Computed values

crystal & case & functional & remark & Bader charge of Zn (ground state) [e] & Bader charge of Zn (with the core hole, counting its charge) [e] \\
\hline
fluorinated wurtzite ZnO(10$\bar{1}$0) (F coverage 11.9 nm⁻²) & surface Zn atom (bonded to 2 F and O, and to I of the adsorbate; 1.3 Å below the adsorbate-free surface's top heavy atom) beside reacted SiH2I2 (split into FH2ISi (with F from the slab, with no bond to the surface) and I (on Zn)), at a coverage of 0.75/nm² & r²SCAN on r²SCAN+rVV10 geometries & the surface is metastable, as it has a lower form; other products may be lower & 1.26 & 1.79 \\